Calculated properties

- W4Nb3 (R-3m): mBEEF volume per atom 16.2 Å^3/atom